First-principles data

At the WC level, YNbCoAu intermetallic (Amm2) shows a density of states within about 0.2 eV of the Fermi level of 0.530 states/eV per atom and a mean Fermi velocity of 3.446 10⁵ m/s.

At the PBE level, the tin arsenide Sn5As3 (R3m) shows a formation energy of 0.0 eV/atom.

According to PBE, an ultrathin sheet of vanadium telluride VTe2 (lattice parameters set to WTe2 values) has an ionization energy of 5.0 eV.

At the PBE level, the titanium tin sulfide TiSnS4 (Imma) (uniaxial [001] strain of +0.5%) shows a volume of 23 Å³/atom.

At the PBEsol level, the zirconium titanium sulfide ZrTiS4 (P4/nbm) (remark: doubtful: the gap is so narrow that the bands may be inverted) shows a mean electron effective mass of 0.72 m_e.

According to PBE, the strontium manganese arsenide SrMn5As3 (Cmcm) has a net magnetic moment of 0.0 μB/atom.

At the PET-OMat-S (machine-learned potential) level, Ba3SeTe2 (P-6m2) shows a volume of 42 Å³/atom.

According to PBE, ε1-Cu3Ge has a density of states within about 0.2 eV of the Fermi level of 0.287 states/eV per atom.

According to r2SCAN, an ultrathin sheet of tungsten molybdenum selenide WMoSe4 (biaxial in-plane strain ε = +2%) has an ionization energy of 5.5 eV.

According to PBE, the cobalt carbide Co2C (Pnnm) ((001) biaxial strain, ε = +3.6%) has a density of states within about 0.2 eV of the Fermi level of 1.069 states/eV per atom, an energy relative to the unstrained cell of 26.98 meV/atom and a mean in-plane stress, positive in tension of 12.13 GPa.

At the r2SCAN level, zinc-blende CdSe shows a bulk modulus of 52 GPa. When CdSe (P63mc) is measured, the bulk modulus is 53 GPa.

At the SevenNet-0 (machine-learned potential) level, CdGeNAs (P3m1) (at p = 2 GPa) shows a volume of 19 Å³/atom.

According to GLLB-SC, the zirconium rhodium bismuth antimonide Zr2Rh2BiSb (R3m) has a computed smallest direct gap of 1.828 eV.

At the revPBE+D3(BJ) level, rock-salt LaAs (uniaxial [111] strain of +1%) shows a lowest optical phonon at the zone centre (negative if imaginary) of 140.9 cm⁻¹.

At the PBEsol level, Ga6P4SbAs (Pm) shows a mean electron effective mass of 0.08 m_e.

According to GW (G₀W₀@PBE), the indium aluminum arsenide In2AlAs3 (I-4m2) has a computed band gap of 0.9 eV.